{"compound": "ilmenite lithium niobate", "method": "SevenNet-l3i5 (machine-learned potential)", "E_form [eV/atom]": -2.46, "experiment": "LiNbO3 (R3c): formation enthalpy -1338 kJ/mol"}